Task: estimate the r²SCAN+rVV10 result for a (110)-oriented Li2CdGe surface in Fm-3m (9.0-Å-thick slab).
Answer: theoretical Eg 0.00 eV

Q: What does PBEsol give for As replacing Ge in Mg2Co2Ge in C2/m (1 in every 6 substituted)?
A: The energy of substitution is -0.02 eV.

Task: estimate the PBEsol result for BaSrPtZn in R3m.
Answer: B0 23 GPa

Task: estimate the HSE06 result for La replacing Sr in SrCuAs in I41md (1 in every 10 substituted).
Answer: theoretical largest energy gap near the Fermi level 0.543 eV and theoretical E_gap (HOMO-LUMO) 0.000 eV

Q: What does PET-OMat-S (machine-learned potential) give for Fe5Ga3 in Cmmm?
A: The B0 is 114 GPa.

Task: estimate the r2SCAN result for a film with its surfaces parallel to the (10-10) planes of Ti3Pd3Ge2Si (film thickness ~11 Å, plane indexed on the ordered lattice, Sn replacing the outermost Ge atoms).
Answer: DOS within ~0.2 eV of EF 0.674 states/eV per atom, spin polarization around the Fermi energy 17.54 % and largest on-site spin moment 1.038 μ_B

Task: estimate the r2SCAN result for K replacing Ag in elpasolite Cs2AgBiCl6 (1 in every 4 substituted) (remark: doubtful).
Answer: energy of substitution -2.78 eV

Task: estimate the r2SCAN result for a (100)-oriented Sc2Cu2Zn surface in P4/mbm (3.5-Å-thick slab).
Answer: DOS within ~0.2 eV of EF 0.715 states/eV per atom

Task: estimate the PBEsol result for Sc3Zr in Pmmn.
Answer: formation enthalpy 0.00 eV per atom

Q: What does r²SCAN+SOC give for a neutral B interstitial in Y8PtSe3S4 in R-3m (32-atom cell, from the pure elements) (remark: doubtful: it includes the strain energy of another functional's geometry)?
A: The defect formation enthalpy ΔHf is 2.60 eV.

Q: What does PBEsol give for N replacing S in chalcopyrite AgGaS2 (1 in every 16 substituted) (remark: doubtful)?
A: The total magnetic moment per cell is 0.220 μ_B and the largest on-site spin moment is 0.042 μ_B.

Q: What does HSE06 give for a neutral missing Sr atom in SrCeN2 in R-3m (28-atom cell, chemical potentials of the pure elements) (remark: doubtful: it includes the strain energy of another functional's geometry)?
A: The defect formation enthalpy ΔHf is 5.32 eV.